First-principles data

* CoNi2Si6 (space group P-3m1), (10-10) surface, t_film = 13.2 Å: PBE ⟨d_NN⟩ 2.298 angstrom, height difference between the highest and lowest nuclei in the film 12.02 angstrom, shortest nearest-neighbor distance 2.239 angstrom
* TaS2 (tantalum disulfide) (space group R-3m), isolated sheet, 3 layers thick: PBE+D3(BJ) ⟨d_NN⟩ 2.467 angstrom, thickness d from the bottommost to the topmost atom 14.99 angstrom, average layer spacing d_avg 5.950 angstrom
* WC-type molybdenum monocarbide, (11-20) surface, t_film = 7.2 Å: PBEsol ⟨d_NN⟩ 2.100 angstrom, height difference between the highest and lowest nuclei in the film 5.597 angstrom, shortest nearest-neighbor distance 2.018 angstrom
* V2SeS (space group Pmmn), (100) surface, 9.6 Å film: PBEsol ⟨d_NN⟩ 2.303 angstrom, height difference between the highest and lowest nuclei in the film 8.620 angstrom, shortest nearest-neighbor distance 2.178 angstrom
* HfTaSSe3 (space group Cm), isolated sheet, 2 layers thick: PBE+D3(BJ) ⟨d_NN⟩ 2.549 angstrom, thickness d from the bottommost to the topmost atom 9.336 angstrom, average layer spacing d_avg 6.038 angstrom
* rock-salt ScS (space group Fm-3m), (110) surface, 9.1 Å film: r²SCAN ⟨d_NN⟩ 2.532 angstrom, height difference between the highest and lowest nuclei in the film 7.540 angstrom, shortest nearest-neighbor distance 2.451 angstrom
* ordered In0.5Ga0.25Al0.25N (space group P3m1), (11-20) surface, t_film = 5.1 Å: PBE ⟨d_NN⟩ 1.937 angstrom, height difference between the highest and lowest nuclei in the film 3.677 angstrom, shortest nearest-neighbor distance 1.812 angstrom
* TiNiSi (space group P4/nmm), (001) surface, 18.6 Å film: PBE ⟨d_NN⟩ 2.444 angstrom, height difference between the highest and lowest nuclei in the film 16.20 angstrom, shortest nearest-neighbor distance 2.359 angstrom
* W2Mo, (001) thin film, ca. 14 Å thick, outermost tungsten exchanged for niobium: PBEsol ⟨d_NN⟩ 2.706 angstrom, thickness d from the bottommost to the topmost atom 12.49 angstrom, distance from a substituted site to the nearest host atom in the film 2.699 angstrom
* Li2SiO3 (lithium metasilicate) (space group Cmc2_1), (110) surface, t_film = 9.2 Å: r²SCAN ⟨d_NN⟩ 1.685 angstrom, height difference between the highest and lowest nuclei in the film 7.944 angstrom, shortest nearest-neighbor distance 1.559 angstrom
* ordered Mg0.5Cd0.5S (space group R-3m), (11-20) surface, t_film = 3.8 Å: r²SCAN ⟨d_NN⟩ 2.414 angstrom, height difference between the highest and lowest nuclei in the film 2.168 angstrom, shortest nearest-neighbor distance 2.389 angstrom
* Al3Co (space group Pm-3m), (111) surface, t_film = 6.5 Å: LDA ⟨d_NN⟩ 2.552 angstrom, height difference between the highest and lowest nuclei in the film 4.528 angstrom, shortest nearest-neighbor distance 2.478 angstrom
* CaBi2, (001) thin film, ca. 9 Å thick, outermost calcium exchanged for barium: PBEsol ⟨d_NN⟩ 3.150 angstrom, thickness d from the bottommost to the topmost atom 7.681 angstrom, distance from a substituted site to the nearest host atom in the film 3.510 angstrom
* ordered SrHf0.5Zr0.5O3 (space group I4/m), (100) surface, t_film = 11.5 Å: PBEsol ⟨d_NN⟩ 2.113 angstrom, height difference between the highest and lowest nuclei in the film 10.52 angstrom, shortest nearest-neighbor distance 1.926 angstrom
* Sr2FeO3Cl (space group P4/nmm), (100) surface, t_film = 3.9 Å: PBEsol (remark: not the ground state) ⟨d_NN⟩ 2.207 angstrom, height difference between the highest and lowest nuclei in the film 3.304 angstrom, shortest nearest-neighbor distance 1.867 angstrom
* TiTaAl2 (space group Pmmm), (110) surface, t_film = 9.3 Å: PBEsol ⟨d_NN⟩ 2.754 angstrom, height difference between the highest and lowest nuclei in the film 7.211 angstrom, shortest nearest-neighbor distance 2.711 angstrom